First-principles data

CV2 (Pbcn, No. 60), at 2.5 GPa
functional: r2SCAN meta-GGA
reflectance at 589 nm: 57.41 %
refractive index at 589 nm: 3.718
extinction coefficient at 589 nm: 3.558
refractive index at 193 nm: 2.075
extinction coefficient at 193 nm: 2.768

Ta6GaSi (P-6m2, No. 187)
functional: WC
reflectance at 589 nm: 56.62 %
refractive index at 589 nm: 3.627
extinction coefficient at 589 nm: 3.469
refractive index at 193 nm: 1.818
extinction coefficient at 193 nm: 2.700

BaCaCd4As4 (Cmmm)
functional: SCAN
reflectance at 589 nm: 43.41 %
refractive index at 589 nm: 4.274
extinction coefficient at 589 nm: 1.548
refractive index at 193 nm: 0.921
extinction coefficient at 193 nm: 2.092

Ag2CuSiO4 (I-4, No. 82)
functional: BEEF-vdW
reflectance at 589 nm: 8.495 %
refractive index at 589 nm: 1.651
extinction coefficient at 589 nm: 0.435
refractive index at 193 nm: 2.098
extinction coefficient at 193 nm: 0.615